Calculated properties

At the PBEsol level, Pca2₁ Hf0.5Zr0.5O2 with 3.12% Mg on cation sites, compensated by vacancies on 1.56% of O sites ((001) film at +2% biaxial strain, one quasi-random Zr16Hf15MgO63 cell, single domain, axis 1 the long one and 3 along the polarization as counted from fluorite) (remark: not checked against measurements) shows a piezoelectric constant d33,f of a clamped film (along its normal) of -5.66 pm/V.
According to r²SCAN+rVV10, wurtzite AlN with 8.33% Gd on the cation sublattice ((0001) film at 0% biaxial strain, one quasi-random Al44Gd4N48 cell, single domain) (remark: this method missed its lab check) has a piezoelectric constant d33,f of a clamped film (along its normal) of 4.82 pm/V.